Simulation summary

crystal, theory, remark, E_seg relative to the most stable bulk Mo site (negative = bound) [eV]
boron diffusion along the Σ=13 (431)[-111] symmetric tilt boundary of body-centred cubic Mo, r2SCAN, this method missed its lab check, -2.60